With PBE+U, we obtain for KMnBO3 (space group P63/mmc) a magnetic moment of 0.0 μB per atom.
With GW (G0W0@PBE), we obtain for Cs2FBr (space group P4/mbm) a calculated band gap of 6.6 eV.
Calculations on ordered PdSe0.5Te0.5 (space group P-6m2) (+1% biaxial strain in the (0001) plane) with DFT-r2SCAN yield a calculated band gap of 0.0 eV.
With MACE-MPA-0+D3(BJ) (machine-learned potential), we obtain for GeSiN2O (space group Cc) (-1% uniaxial strain along [010]) an energy relative to the unstrained cell of 0.606 meV/atom and a uniaxial stress, positive in tension of -1.492 GPa.